Within r2SCAN meta-GGA, Ca3PaNp2N6 in C2/m is found to have a calculated VBM-to-CBM gap of the insulating spin channel of 2.04 eV.

tetragonal V4EuCs2O12 in P4/mmm was studied in r2SCAN meta-GGA, where its calculated VBM-to-CBM gap of the insulating spin channel equals 3.09 eV.

Within r2SCAN+U, monoclinic CrO2 in C2/m is found to have a calculated VBM-to-CBM gap of the insulating spin channel of 3.38 eV.

CrPa8S17 in C2/m was studied in r2SCAN meta-GGA, where its calculated VBM-to-CBM gap of the insulating spin channel equals 1.88 eV.